Simulation summary

HSE06 predicts that a vacancy on the Si site near the interface of HfO2/SiO2 on Si0.75Ge0.25(001) pseudomorphic to Si (d = 7.3 Å from interface 1 on the Si0.75Ge0.25 side, upper Si0.75Ge0.25 (001) face contacting SiO2, 2×Ge + 2×Si coordination) (remark: one site in one model; shallow levels aren't counted) has a charge state with the lowest formation energy for EF at the CBM of Si0.75Ge0.25 of -2 e.